Q: What does scalar-relativistic LDA give for a free pair of neutral silicon and antimony atoms (lowest electronic state found, head-on collision, by centre-of-mass energy) (remark: not checked against measurements)?
A: The minimum internuclear distance at a collision energy of 1000 eV is 0.552 angstrom.

Q: What does HSE06+rVV10 on r2SCAN+rVV10 geometries give for one Pt atom on free-standing monolayer GaSe with one Se vacancy in the upper face (remark: the same calculation in r2SCAN+rVV10 missed its lab check)?
A: The E_ads at the most favorable site, referenced to the isolated atom, positive for binding is 7.31 eV.

Task: estimate the CCSD(T) with measured sublimation enthalpies result for the reaction Mo(PhEt)2(g) + 16 HCOOH(g) → Mo(s) + 32 CO(g) + 26 H2(g) (PhEt: ethylbenzene).
Answer: enthalpy change of the reaction at 298 K 23.20 eV

Q: What does r2SCAN+rVV10 give for CF4 adsorbed on the clean TiN(100) surface (coverage 0.86 per nm², intact) (remark: the program warned about an electronic state)?
A: The energy cost of deforming the surface to its adsorbed geometry is 0.00 eV, the energy cost of distorting the adsorbate from its free geometry to its adsorbed geometry is 0.00 eV, the interaction energy (E_int) of the distorted fragments, adsorbate and surface is -0.33 eV, the nonlocal correlation contribution to the adsorption energy (dispersion) is -0.21 eV, the change in zero-point energy upon adsorption is 0.01 eV and the top harmonic vibrational wavenumber of the adsorbate is 1249 cm-1.

Task: estimate the ωB97M-V/C-PCM//B3LYP-D4 result for the reaction of H3O⁺(aq) with the GeO2 model cluster GeCl(OH)2-OGeH3 that hydrolyzes the Ge–O bond (3 further explicit waters, etchant at 1 mol/L, an alternative to the lowest path found, associative path) (remark: this method missed its lab check).
Answer: Gibbs free energy of activation ΔG‡ at 25 °C for the greatest climb from the reactants or any previously reached minimum 62.7 kJ/mol

Q: What does HSE06 give for an O vacancy near the interface of HfO2/SiO2 on Si(110) (1.6 Å into the amorphous SiO2 from interface 2, the first interface of SiO2 with HfO2, at a site bonded to 2 Si, Fermi level at the VBM of Si, against O2 molecules) (remark: one site in one model; not converged with the cell's size; not checked against measurements)?
A: The E_f (q = +2) is 6.70 eV and the E_f (q = +1) is 7.20 eV.

Task: estimate the r2SCAN+rVV10 result for a freestanding (110)-oriented HfO2 thin film 8 cation layers thick, cut from the ferroelectric orthorhombic Pca2_1 phase (polar axis c, with 3 NH3 taken up on each face per 36 Å² cell) (remark: not checked against measurements; some molecules are loosely bound and turn easily; sensitive to the arrangement of H).
Answer: magnitude of the vacuum-level step across the film 0.01 eV and shift in bulk-based ionization potential from the bare-slab value (averaged over both surfaces) -0.81 eV

Q: What does LC-ωPBE-D3(BJ)/SMD//B3LYP-D4 with no outer waters give for the conversion of aqueous [Ni(H2O)6]²⁺ to [Ni(H2PO4)(H2O)5]⁺ by uptake of H2PO4⁻ and loss of H2O (ligand, in any protonation state: phosphate) (remark: the same calculation in ωB97M-V/SMD missed its lab check; the method's mean absolute error on like measurements is 8.8 log units)?
A: The log K for binding at 25 °C is 6.2.

Q: What does r²SCAN give for tetragonal P42/nmc Hf0.5Zr0.5O2 with Ba substituting 3.12% of the cation sites and charge-compensating vacancies on 1.56% of the O sites (clamped to the polar phase's (111) plane at -3% biaxial strain, in its own lowest orientation, one quasi-random Zr16Hf15BaO63 cell) (remark: the same calculation in r2SCAN+rVV10 missed its lab check; the tetragonal cell is distorted, and is tetragonal only on average)?
A: The average clamped static dielectric constant is 31.4, the out-of-plane static dielectric constant (constant strain, fourfold axis ~55° from the surface normal) is 39.7, the lowest principal static dielectric constant at constant strain is 17.5, the intermediate principal component of the static permittivity tensor (clamped) is 29.4 and the maximum principal static dielectric constant, strain-clamped is 47.4.

Q: What does r²SCAN give for a substitutional F impurity at the O site in HZO (HfZrO4) (Pc) (an ordered alloy, in its lowest form at each charge) (remark: the supercell may bias an open shell's anisotropy; not checked against measurements)?
A: The slope of the defect formation energy versus biaxial strain in the (001) plane (tensile positive) for charge state 0 is -17 meV/% and the strain coefficient of the formation energy for uniaxial stress along [100], tension positive, charge state q = 0 is 4 meV/%.

Task: estimate the PBEsol + Boltzmann transport with electron-phonon scattering result for LaNi2Si (R-3m) (remark: the same calculation in r2SCAN missed its lab check on Hall coefficients for a constant mean free path; so anisotropic that a polycrystal's value can lie far from the mean).
Answer: ordinary R_H at 295 K (H ∥ a, low-field limit, negative if electron-like) 2.08 ×10⁻¹⁰ m³/C, low-field ordinary R_H (295 K, H ∥ c) 2.47 ×10⁻¹⁰ m³/C, direction-averaged ordinary low-field Hall coefficient R_H at 295 K (negative for electrons) 2.21 ×10⁻¹⁰ m³/C and μ_Hall (295 K, e-ph scattering only, from direction-averaged quantities) 12 cm2/V·s

Q: What does PBEsol ΔSCF on r2SCAN+rVV10 geometries give for a surface N atom (bonded to 3 Al, and to Al of the adsorbate; 1.7 Å below the adsorbate-free surface's top heavy atom) beside the adsorbed product of the step N-AlMe(OiPr)* + NH3 → N-Al(NH2)(OiPr)* + CH4 (earlier: AlMe2(OiPr) monomer binds at N-H and loses Me as CH4) on NH2/H-terminated AlN(10-10) (one NH2 on each top-layer Al, one H on each top-layer N) (coverage 1.08 per nm²) (remark: its lab check passed, but had no case like this; the product may have lower forms)?
A: The N 1s XPS peak position on a binding-energy scale zeroed at the adsorbate-free surface's vacuum level and calibrated with one measured line is 401.07 eV and the N 1s core-level shift with respect to the substrate line is 0.13 eV.

Task: estimate the ωB97M-V/SMD//B3LYP-D4 with no outer waters and a literature proton hydration energy result for the aqueous-phase deprotonation [ZrCl(OH)(H2O)6]²⁺ → [ZrCl(OH)2(H2O)3]⁺ + H⁺ + 2 H2O (remark: this method missed its lab check; the method's mean absolute error on like measurements is 4.1 log units).
Answer: pKa value at 25 °C -6.4 and standard reaction free energy ΔG° at 25 °C -36.4 kJ/mol

Q: What does HSE06 on r2SCAN geometries give for an In atom (bonded to 4 O; to 5 O without the defect; 3.25 Å from the defect) at an O vacancy (charge +2; the missing O was bonded to 2 In and 1 Ga; nearest metals In at 2.2 Å, Ga at 2.3 Å, Zn at 2.8 Å and In at 3.3 Å) in low-density amorphous structure of InGaZnO4 at 4.75 grams per cubic centimetre (remark: such values missed their lab check, which had only other elements; a learned potential made the glass; includes a lasting rearrangement of the glass)?
A: The ¹¹⁵In quadrupole coupling C_Q (eQV_zz/h) is 238 MHz.

Q: What does PBEsol give for Si/Ce co-doped tetragonal HfO2 (P42/nmc) with 6.25% Si and 6.25% Ce on the cation sites (stress-free, one quasi-random Hf28Si2Ce2O64 cell) (remark: not checked against measurements; the tetragonal cell is distorted, and is tetragonal only on average; the cell is held, and may deform if free)?
A: The ε_∞ (mean) is 5.21.

Q: What does HSE06 give for a vacancy of O next to a vacancy of O in hexagonal La2O3 (P-3m1) (charge -2, spin 1, on the O site with 6 La at a mean 2.73 Å and the O site with 4 La at a mean 2.39 Å, about Cs symmetry, nucleus: La with 6 O at 2.41 to 3.05 Å, with the most spin) (remark: hardly checked against measurements for such a metal; the orbital term is left out, and may be large; the isotropic part lacks core polarization)?
A: The ¹³⁹La A-tensor principal component (smallest in magnitude) is 153 MHz, the intermediate-magnitude principal value of the HFC tensor A(¹³⁹La) is 162 MHz and the largest-magnitude principal value of the ¹³⁹La hyperfine tensor is 180 MHz.

Task: estimate the r2SCAN ΔSCF on r2SCAN+rVV10 geometries result for an N atom (in C3H9AlN; bonded to 3 C and Al) of reacted AlH3(NMe3) (split into C3H9AlN (on Ir) and 3 × H (on Ir)) on bare Ir(111) (coverage 0.98 per nm²) (remark: not checked against measurements; other products may be lower; the hole is probably overscreened in this small cell).
Answer: core-level N 1s binding-energy shift (relative to N bonded to 3 C and Al in gaseous AlH3(NMe3), after adding the adsorbate-free surface's work function) 1.40 eV and final-state (screening) part of the N 1s shift (relative to N bonded to 3 C and Al in gaseous AlH3(NMe3), after adding the adsorbate-free surface's work function) -1.70 eV

Q: What does transition-state theory on optB88-vdW//r2SCAN+rVV10 give for MoCl5 adsorbed on a full inhibitor layer of bis(dimethylamino)dimethylsilane (bound by SiMe2(NMe2)2 + H* → SiC4H12N* + C2H7N; 0.7 per nm²) on methylated a-SiO2 (SiOCH model) with 2.8 Si-CH3 and 1.4 OH per nm² (1.45 nm² cell, gas at 10 Pa) (remark: not checked against measurements; one patch of a glass that a learned potential made; the adsorbed precursor is ionized, so this holds only at about one per cell; the slab may have a lower form; with estimated vibrations)?
A: The log10 of the equilibrium site occupancy (fraction of sites) by the intact molecule at 400 °C, neglecting reactions is -5.8.

Q: What does HSE06 on r2SCAN geometries give for the γ-line for a rigid shift of 1/2[1-10] on the (111) plane of germanium (Ge) (Fd-3m) (in the shuffle set, with 10×10²⁰ free holes per cm³) (remark: not checked against measurements; the cell has little or no gap)?
A: The unstable stacking energy, atoms relaxed laterally as well as along the fault normal is 1516 mJ/m².

Task: estimate the r²SCAN result for the intrinsic I_2 fault on the (0001) plane in beryllia (BeO) (P63mc) (under 2% tensile biaxial strain in the plane, repeated every 48 Å) (remark: not checked against measurements).
Answer: calculated narrowing of the energy gap E_g 0.090 eV, valence-band offset relative to the perfect crystal (positive when the edge is higher) 0.032 eV and ΔE_c relative to the perfect crystal (positive = higher in energy) -0.059 eV

Task: estimate the optB88-vdW on rev-vdW-DF2 geometries result for an ordered monolayer of the thiol C8H18S (R-SH → RS* + ½ H2, R = octyl) on clean ruthenium (0001) surface (5.29 molecules per nm², 1 per cell) (remark: not checked against measurements; noisy by about 0.05 eV).
Answer: substrate work function before coating 5.32 eV

Q: What does PW6B95-D3(BJ)//ωB97X-D3(BJ) give for the homogeneous gas reaction WCl6 + H → WCl5 + HCl (abstraction by H) (remark: the same calculation in ωB97M-V missed its lab check on transition metals' reaction enthalpies; strong spin-orbit coupling is left out)?
A: The ΔH of reaction at 298 K is -208.0 kJ/mol.

Task: estimate the detailed balance with unit sticking on rev-vdW-DF2 result for EtCpH adsorbed on Co/Si-terminated CoSi2(110) (EtCpH: 1-ethylcyclopentadiene) (remark: this method missed its lab check on binding energies).
Answer: log10(k_des/s⁻¹) at 200 °C 3.3, log10(k_des/s⁻¹) at 300 °C 6.2 and log10(k_des/s⁻¹) at 400 °C 8.2

Task: estimate the rev-vdW-DF2 result for Cp(ads) → cyclo[CCHCHCHCH](ads) + H(ads) on the Rh(111) surface (remark: not checked against measurements).
Answer: reaction energy with each species adsorbed separately 0.69 eV

Q: What does rev-vdW-DF2 give for the reaction Hf(N(CH3)2)* → Hf* + N(CH3)2* on Hf/N-terminated HfN(100) (remark: this method missed its lab check; the program warned about an electronic state)?
A: The forward activation barrier from the adsorbed reactant is 1.23 eV.

Task: estimate the optB88-vdW//r2SCAN+rVV10 result for the reaction Hf(NMe2)4 → Hf(NMe2)3* + NMe2* (Hf(NMe2)4 = tetrakis(dimethylamido)hafnium) at a full inhibitor layer of acetylacetone (enol) (bound by Hacac → C5H7O2* + ½ H2; 2.7 per nm²) on bare W(110) (1.48 nm² cell) (remark: not checked against measurements; the inhibitors move aside, over an unknown barrier).
Answer: ΔE, separated reactants → adsorbed products -0.22 eV

Q: What does HSE06 give for a substitutional C impurity at the Dy site in cubic dysprosia (on the 24d site with 6 O neighbours at a mean 2.28 Å) (remark: the host's gap may be too narrow; this method missed its lab check; 4f levels left out)?
A: The (+1/-1) level relative to the valence band maximum is 3.74 eV, the (+1/-1) level's depth below the conduction band minimum is 1.73 eV, the (-1/-3) level relative to the valence band maximum is 5.11 eV and the (-1/-3) level's depth below the conduction band minimum is 0.36 eV.

Task: estimate the PBEsol on r2SCAN geometries result for Pt-site La at the (111) ISF in platinum (Pt) (Fm-3m) (remark: not checked against measurements).
Answer: segregation energy at the site closest to the fault plane (negative = bound) -0.448 eV

Q: What does LAK on r2SCAN geometries give for an O atom (bonded to 2 In, 1 Ga and 1 Zn at 1.93 to 2.31 Å) in amorphous In-Ga-Zn oxide (In:Ga:Zn = 2:2:1) (defect-free, quenched sample 2) (remark: such values missed their lab check; a learned potential made the glass)?
A: The NQCC C_Q for ¹⁷O is -1.67 MHz.

Q: What does LAK on r2SCAN geometries give for a Zn atom (bonded to 4 O; 3.08 Å from the defect) at interstitial H (charge -1; as H on metal; nearest metals In at 1.7 Å, Ga at 2.6 Å, Zn at 2.7 Å, Ga at 2.8 Å and Zn at 3.1 Å) in amorphous In-Ga-Zn oxide (In:Ga:Zn = 2:1:3) (remark: such values missed their lab check; a learned potential made the glass; usually not the lowest form at this charge; includes a lasting rearrangement of the glass)?
A: The ⁶⁷Zn quadrupolar coupling constant C_Q is 29.6 MHz.

Q: What does harmonic transition-state theory on RPBE//rev-vdW-DF2 give for CH3CHCH* → CH2CHCH* + H* on the Si/Ti-terminated C54-TiSi2(131) surface (lattice parameters a < b < c)?
A: The log₁₀ of the forward rate constant k_f (s⁻¹) at 200 °C is 10.0, the log₁₀ of the forward rate constant k_f (s⁻¹) at 300 °C is 10.5, the log₁₀ of the forward rate constant k_f (s⁻¹) at 400 °C is 10.9 and the log10(k_rev/s⁻¹) at 300 °C, per site at unit coverages is 10.5.

Task: estimate the r2SCAN + defect scattering theory result for a substitutional Ti impurity at the Al site in Ni2Al3 (P-3m1) (the 1a Al site) (remark: not checked against measurements).
Answer: Δρ_0,avg/c in the dilute limit 16.5 μΩ cm per at.%, dilute-limit defect resistivity per at.% for current along a 14.8 μΩ cm per at.% and c-axis residual resistivity per atomic percent in the dilute limit 19.7 μΩ cm per at.%